Simulation summary

r2SCAN on HSE06 geometries predicts that boron incorporated on the carbon sublattice (B_C) in β-CSi (3C polytype, charge +1, spin 1, about C3v symmetry, nucleus: C with 4 Si at 1.87 to 1.89 Å, 3.08 Å from the atom with the most spin, mean of 3 alike) (remark: the ground state is unsure; in a test radical the isotropic part was over 25% off the all-electron value) has an isotropic ¹³C hyperfine coupling a of 2.42 MHz and an axial ¹³C hyperfine coupling b (A∥ = a + 2b) of 1.68 MHz.